Crystal  Case  Functional  Remark  Infrared intensity per cell, sum of the two in-plane polarizations [km/mol]
Si(110):H with one H on every atop site  band of the Si-H stretch of SiH bonded to three Si (5 modes per cell) at the reacting site before the step Si-H* + MoO2Cl2 → Si-MoO2Cl* + HCl, slab model with a cell area of 1.3 nm²  PBEsol  not checked against measurements; rough, from few k-points  320